{"compound": "FeIr4Al3", "space_group": "P4/mmm", "method": "r2SCAN", "universal anisotropy index A^U": 0.41}
{"compound": "AgAsO3", "space_group": "C2/m", "method": "GW (G0W0 from r²SCAN)", "theoretical smallest direct gap [eV]": 2.60, "Z(VBM)": 0.77, "renormalisation factor Z at the conduction-band minimum": 0.82, "theoretical electronic band gap Eg with SOC included [eV]": 2.58, "theoretical smallest direct gap including spin–orbit coupling (SOC) [eV]": 2.58}
{"compound": "TlPuBr6", "space_group": "R-3", "method": "r²SCAN+rVV10", "total magnetic moment per atom [μB per atom]": 0.00}
{"compound": "SrAu2S2", "space_group": "I41/amd", "system": "Mn_Sr defect, defect formation energy minimized over growth conditions", "method": "r²SCAN+rVV10 with HSE06 band edges", "formation energy at the VBM for charge state +1 [eV]": 0.96, "formation energy at the VBM for charge state 0 [eV]": 1.23}
{"compound": "La5Ir3Ga2", "space_group": "I213", "method": "r2SCAN", "iridium electric field gradient (Vzz) [×10²¹ V/m²]": 40.8, "(Vxx − Vyy)/Vzz at the Ir site": 0.64, "Ir quadrupolar coupling constant CQ (absolute value) [MHz]": 805, "highest ν_NQR(Ir) [MHz]": 430}
{"compound": "Mg2CdTe3", "space_group": "Cc", "method": "r²SCAN+rVV10", "square root of the per-axis mean-square displacement (MSD) of Mg at 0 K [Å]": 0.064, "square root of the per-axis mean-square displacement (MSD) of Cd at 0 K [Å]": 0.049, "square root of the per-axis mean-square displacement (MSD) of Te at 0 K [Å]": 0.044}
{"compound": "lanthanum diarsenide (LaAs2)", "space_group": "P21/c", "system": "S_As defect, Wyckoff position 4e at (0.46, 0.15, 0.67)", "method": "HSE06", "remark": "further charges may be stable", "transition level ε(+1/-1) measured from the VBM [eV]": 0.13, "transition level ε(+1/-1) measured down from the CBM [eV]": 0.27}
{"compound": "BiHgF5", "space_group": "C2/c", "method": "r2SCAN", "Hg quadrupolar coupling constant CQ (absolute value) [MHz]": 298, "highest ν_NQR(Hg) [MHz]": 152}
{"compound": "Lu3Si5 on ZnO(000-1)", "method": "r2SCAN", "γ_int [J/m2]": -4.45}
{"compound": "MoCoNi2", "space_group": "Cmcm", "method": "r²SCAN with spin–orbit coupling", "Mo orbital moment for magnetization along the b axis [Bohr magnetons]": 0.003, "Ni orbital moment for magnetization along the b axis [Bohr magnetons]": 0.012, "local orbital moment on Co for spin quantisation along the a axis [Bohr magnetons]": 0.047}
{"compound": "Y5Ir2O12", "space_group": "C2/m", "system": "(001) surface plane, terminated by half a plane of Ir, with 2 O beneath, from the bulk band edges", "method": "HSE06", "surface electron affinity (EA) [eV]": 5.65}
{"compound": "La2Ir3AuSi4", "space_group": "P-4m2", "system": "197Au Mössbauer spectroscopy", "method": "r2SCAN", "Au Mössbauer ΔEQ [mm/s]": 0.90, "gold electric field gradient (Vzz) [×10²¹ V/m²]": 8.53, "(Vxx − Vyy)/Vzz at the Au site": 0.00}
{"compound": "Y6IrIn2", "space_group": "Amm2", "method": "r2SCAN", "iridium electric field gradient (Vzz) [×10²¹ V/m²]": 33.7, "(Vxx − Vyy)/Vzz at the Ir site": 0.24, "Ir quadrupolar coupling constant CQ (absolute value) [MHz]": 665, "highest ν_NQR(Ir) [MHz]": 335, "(Vxx − Vyy)/Vzz at the In site": 0.11}
{"compound": "KNaBiCl6", "space_group": "P312", "method": "r²SCAN+rVV10 shifted to the HSE06 gap", "theoretical offset of the absorption onset above the band gap [eV]": 0.07, "direct absorption edge (α = 10 μm⁻¹) [eV]": 0.94, "direct-transition absorption coefficient α(589 nm) [per μm]": 7.8, "maximum theoretical PV efficiency for a 0.5-micrometer-thick absorber (direct absorption only) [%]": 15.0}
{"compound": "CuAuSi", "space_group": "Fmmm", "method": "r2SCAN", "Au quadrupolar coupling constant CQ (absolute value) [MHz]": 357, "highest ν_NQR(Au) [MHz]": 179, "(Vxx − Vyy)/Vzz at the Si site": 0.02}
{"compound": "Ca5In2N4", "space_group": "Cmce", "method": "r2SCAN", "E_above_hull [meV per atom]": 8, "atomization energy per atom [eV per atom]": 3.96, "density of states at the Fermi level [per eV per atom]": 0.17, "bare linear specific-heat coefficient γb [mJ/(mol K²)]": 4.5}